DFT results

Calculations on Ag2LiAsTe2Se2 (C2) with DFT (PBEsol) yield a volume per atom of 26.9 Å3/atom. Calculations on IrGe2 (P6/mmm) with r2SCAN meta-GGA yield a volume per atom of 16.0 Å3/atom. Calculations on GaB2As2Sb (P3m1) with PET-MAD-S 1.6 (machine-learned potential) yield a volume per atom of 18.1 Å3/atom. Calculations on FrScO2 (P63/mmc) with r2SCAN meta-GGA yield a volume per atom of 17.0 Å3/atom.